Simulation summary

We ran HSE06+SOC on holes in Ca2MgWO6 [P21/c] (remark: The holes are so heavy that they may hop rather than move in bands, which the calculation assumes) and found that its Seebeck coefficient at 300 K (doping 1e+18 per cm³) is 775 μV/K, its Seebeck coefficient at 300 K (doping 1e+19 per cm³) is 576 μV/K, its Seebeck coefficient at 300 K (doping 1e+20 per cm³) is 380 μV/K and its Seebeck coefficient at 300 K (doping 1e+21 per cm³) is 195 μV/K. We ran HSE06+SOC on n-type carriers in β-AgBiSe2 and found that its Seebeck coefficient at 300 K (doping 1e+18 per cm³) is -350 μV/K, its Seebeck coefficient at 300 K (doping 1e+19 per cm³) is -174 μV/K, its Seebeck coefficient at 300 K (doping 1e+20 per cm³) is -71 μV/K and its Seebeck coefficient at 300 K (doping 1e+21 per cm³) is -28 μV/K. When hole carriers in orthorhombic La2SnO5 [No. 55] is calculated with r2SCAN+SOC, the Seebeck coefficient at 300 K (doping 1e+18 per cm³) is 649 μV/K, the Seebeck coefficient at 300 K (doping 1e+19 per cm³) is 451 μV/K, the Seebeck coefficient at 300 K (doping 1e+20 per cm³) is 256 μV/K and the Seebeck coefficient at 300 K (doping 1e+21 per cm³) is 93 μV/K. We ran HSE06+SOC on electrons in alpha-KHF2 [I4/mcm] and found that its Seebeck coefficient at 300 K (doping 1e+18 per cm³) is -420 μV/K, its Seebeck coefficient at 300 K (doping 1e+19 per cm³) is -228 μV/K and its Seebeck coefficient at 300 K (doping 1e+20 per cm³) is -77 μV/K. We ran r2SCAN+SOC on hole carriers in tetragonal Sr4SnS5 [No. 79] and found that its Seebeck coefficient at 300 K (doping 1e+18 per cm³) is 638 μV/K, its Seebeck coefficient at 300 K (doping 1e+19 per cm³) is 439 μV/K, its Seebeck coefficient at 300 K (doping 1e+20 per cm³) is 239 μV/K and its Seebeck coefficient at 300 K (doping 1e+21 per cm³) is 36 μV/K. We ran HSE06+SOC on hole carriers in rhombohedral NaSr3NbO6 [No. 167] and found that its Seebeck coefficient at 300 K (doping 1e+18 per cm³) is 730 μV/K, its Seebeck coefficient at 300 K (doping 1e+19 per cm³) is 532 μV/K, its Seebeck coefficient at 300 K (doping 1e+20 per cm³) is 335 μV/K and its Seebeck coefficient at 300 K (doping 1e+21 per cm³) is 146 μV/K. We ran HSE06+SOC on hole carriers in monoclinic Cd2Ge2AsP3 [No. 5] and found that its Seebeck coefficient at 300 K (doping 1e+18 per cm³) is 364 μV/K, its Seebeck coefficient at 300 K (doping 1e+19 per cm³) is 197 μV/K, its Seebeck coefficient at 300 K (doping 1e+20 per cm³) is 104 μV/K and its Seebeck coefficient at 300 K (doping 1e+21 per cm³) is 46 μV/K. When hole carriers in monoclinic In2SiTe6 [No. 15] is calculated with r2SCAN+SOC (remark: The undoped crystal's own electrons and holes change the coefficient by 10 μV/K or more up to 10¹⁹ per cm³ at 900 K, and the second set's often at heavier doping and lower temperature too. Those values, of which some even have their sign reversed, hang on the gap, and on giving electrons and holes the same relaxation time. r2SCAN usually makes a gap too narrow. HSE06 gives these bands a gap of 1.22 eV), the Seebeck coefficient at 300 K (doping 1e+18 per cm³) is 604 μV/K, the Seebeck coefficient at 300 K (doping 1e+19 per cm³) is 407 μV/K, the Seebeck coefficient at 300 K (doping 1e+20 per cm³) is 219 μV/K and the Seebeck coefficient at 300 K (doping 1e+21 per cm³) is 65 μV/K. When n-type carriers in orthorhombic NbIrSi [No. 62] is calculated with r2SCAN+SOC (remark: The undoped crystal's own electrons and holes change the coefficient by 10 μV/K or more up to 10²¹ per cm³ at 300 K, up to 10²¹ at 600 K and up to 10²¹ at 900 K, and the second set's often at heavier doping and lower temperature too. Those values, of which some even have their sign reversed, hang on the overlap, and on giving electrons and holes the same relaxation time. HSE06 gives these bands no gap), the Seebeck coefficient at 300 K (doping 1e+18 per cm³) is 0 μV/K, the Seebeck coefficient at 300 K (doping 1e+19 per cm³) is 0 μV/K, the Seebeck coefficient at 300 K (doping 1e+20 per cm³) is 0 μV/K and the Seebeck coefficient at 300 K (doping 1e+21 per cm³) is 1 μV/K. We ran r2SCAN+SOC on n-type carriers in monoclinic AgInW2O8 [No. 13] and found that its Seebeck coefficient at 300 K (doping 1e+18 per cm³) is -727 μV/K, its Seebeck coefficient at 300 K (doping 1e+19 per cm³) is -529 μV/K, its Seebeck coefficient at 300 K (doping 1e+20 per cm³) is -333 μV/K and its Seebeck coefficient at 300 K (doping 1e+21 per cm³) is -148 μV/K. We ran r2SCAN+SOC on n-type carriers in monoclinic Ga2Se3 and found that its Seebeck coefficient at 300 K (doping 1e+18 per cm³) is -279 μV/K, its Seebeck coefficient at 300 K (doping 1e+19 per cm³) is -112 μV/K and its Seebeck coefficient at 300 K (doping 1e+20 per cm³) is -63 μV/K. We ran r2SCAN+SOC on electrons in GeNb2O6 [C2/c] and found that its Seebeck coefficient at 300 K (doping 1e+18 per cm³) is -671 μV/K, its Seebeck coefficient at 300 K (doping 1e+19 per cm³) is -473 μV/K, its Seebeck coefficient at 300 K (doping 1e+20 per cm³) is -278 μV/K and its Seebeck coefficient at 300 K (doping 1e+21 per cm³) is -106 μV/K. We ran HSE06+SOC on holes in AgCuHgGeS4 [I-4] and found that its Seebeck coefficient at 300 K (doping 1e+18 per cm³) is 582 μV/K, its Seebeck coefficient at 300 K (doping 1e+19 per cm³) is 386 μV/K, its Seebeck coefficient at 300 K (doping 1e+20 per cm³) is 207 μV/K and its Seebeck coefficient at 300 K (doping 1e+21 per cm³) is 70 μV/K. We ran r2SCAN+SOC on electrons in BiSb3Te6 [R-3m] (remark: The undoped crystal's own electrons and holes change the coefficient by 10 μV/K or more up to 10¹⁹ per cm³ at 300 K, up to 10¹⁹ at 600 K and up to 10²⁰ at 900 K, and the second set's often at heavier doping and lower temperature too. Those values, of which some even have their sign reversed, hang on the gap, and on giving electrons and holes the same relaxation time. r2SCAN usually makes a gap too narrow. HSE06 gives these bands a gap of 0.14 eV) and found that its Seebeck coefficient at 300 K (doping 1e+18 per cm³) is -57 μV/K, its Seebeck coefficient at 300 K (doping 1e+19 per cm³) is -190 μV/K and its Seebeck coefficient at 300 K (doping 1e+20 per cm³) is -57 μV/K. We ran r2SCAN+SOC on hole carriers in monoclinic Ba5Si8O21 [No. 15] (remark: The holes are so heavy that they may hop rather than move in bands, which the calculation assumes) and found that its Seebeck coefficient at 300 K (doping 1e+18 per cm³) is 702 μV/K, its Seebeck coefficient at 300 K (doping 1e+19 per cm³) is 503 μV/K, its Seebeck coefficient at 300 K (doping 1e+20 per cm³) is 304 μV/K and its Seebeck coefficient at 300 K (doping 1e+21 per cm³) is 102 μV/K. When hole carriers in rhombohedral TlIO3 [No. 160] is calculated with r2SCAN+SOC, the Seebeck coefficient at 300 K (doping 1e+18 per cm³) is 556 μV/K, the Seebeck coefficient at 300 K (doping 1e+19 per cm³) is 359 μV/K, the Seebeck coefficient at 300 K (doping 1e+20 per cm³) is 170 μV/K and the Seebeck coefficient at 300 K (doping 1e+21 per cm³) is 61 μV/K. We ran r2SCAN+SOC on electrons in Au2P3 [C2/m] (remark: The undoped crystal's own electrons and holes change the coefficient by 10 μV/K or more up to 10¹⁹ per cm³ at 300 K, up to 10²⁰ at 600 K and up to 10²⁰ at 900 K, and the second set's often at heavier doping and lower temperature too. Those values, of which some even have their sign reversed, hang on the overlap, and on giving electrons and holes the same relaxation time. r2SCAN can close a real gap. HSE06 gives these bands no gap) and found that its Seebeck coefficient at 300 K (doping 1e+18 per cm³) is 8 μV/K, its Seebeck coefficient at 300 K (doping 1e+19 per cm³) is 5 μV/K, its Seebeck coefficient at 300 K (doping 1e+20 per cm³) is -23 μV/K and its Seebeck coefficient at 300 K (doping 1e+21 per cm³) is -25 μV/K. We ran HSE06+SOC on n-type carriers in orthorhombic Y3InO6 [No. 36] and found that its Seebeck coefficient at 300 K (doping 1e+18 per cm³) is -400 μV/K, its Seebeck coefficient at 300 K (doping 1e+19 per cm³) is -210 μV/K and its Seebeck coefficient at 300 K (doping 1e+20 per cm³) is -68 μV/K. We ran HSE06+SOC on hole carriers in rhombohedral GeP2Se6 [No. 146] and found that its Seebeck coefficient at 300 K (doping 1e+18 per cm³) is 668 μV/K, its Seebeck coefficient at 300 K (doping 1e+19 per cm³) is 470 μV/K, its Seebeck coefficient at 300 K (doping 1e+20 per cm³) is 279 μV/K and its Seebeck coefficient at 300 K (doping 1e+21 per cm³) is 119 μV/K. We ran HSE06+SOC on holes in Ag3Sc3ZrS8 [R-3m] and found that its Seebeck coefficient at 300 K (doping 1e+18 per cm³) is 632 μV/K, its Seebeck coefficient at 300 K (doping 1e+19 per cm³) is 436 μV/K, its Seebeck coefficient at 300 K (doping 1e+20 per cm³) is 247 μV/K and its Seebeck coefficient at 300 K (doping 1e+21 per cm³) is 69 μV/K. When holes in Na2PtS2 [Cmc21] is calculated with r2SCAN+SOC (remark: The undoped crystal's own electrons and holes change the coefficient by 10 μV/K or more up to 10¹⁸ per cm³ at 900 K, and the second set's often at heavier doping and lower temperature too. Those values hang on the gap, and on giving electrons and holes the same relaxation time. r2SCAN usually makes a gap too narrow. HSE06 gives these bands a gap of 2.26 eV), the Seebeck coefficient at 300 K (doping 1e+18 per cm³) is 731 μV/K, the Seebeck coefficient at 300 K (doping 1e+19 per cm³) is 533 μV/K, the Seebeck coefficient at 300 K (doping 1e+20 per cm³) is 338 μV/K and the Seebeck coefficient at 300 K (doping 1e+21 per cm³) is 152 μV/K. When hole carriers in monoclinic CaTi(PO4)2 [No. 12] is calculated with r2SCAN+SOC, the Seebeck coefficient at 300 K (doping 1e+18 per cm³) is 730 μV/K, the Seebeck coefficient at 300 K (doping 1e+19 per cm³) is 531 μV/K, the Seebeck coefficient at 300 K (doping 1e+20 per cm³) is 333 μV/K and the Seebeck coefficient at 300 K (doping 1e+21 per cm³) is 138 μV/K. When n-type carriers in alpha-CaAlF5 [No. 15] is calculated with HSE06+SOC, the Seebeck coefficient at 300 K (doping 1e+18 per cm³) is -421 μV/K, the Seebeck coefficient at 300 K (doping 1e+19 per cm³) is -229 μV/K and the Seebeck coefficient at 300 K (doping 1e+20 per cm³) is -77 μV/K. We ran r2SCAN+SOC on n-type carriers in monoclinic Al4SiO8 [No. 12] and found that its Seebeck coefficient at 300 K (doping 1e+18 per cm³) is -381 μV/K, its Seebeck coefficient at 300 K (doping 1e+19 per cm³) is -192 μV/K and its Seebeck coefficient at 300 K (doping 1e+20 per cm³) is -58 μV/K.